DFT results

LuSn₂, thin film exposing the (001) face, ≈8 Å thick, Lu → Y substitution at the outermost Lu sites / DFT (PBEsol) (remark: doubtful) / electronic density of states near the Fermi level (within about 0.2 eV): 0.502 states/eV per atom
Pt₄Cu₃Al₃ (space group P3m1, no. 156), (112̄0)-oriented surface, 8.3 Å thick layer / r2SCAN+SOC / electronic density of states near the Fermi level (within about 0.2 eV): 0.356 states/eV per atom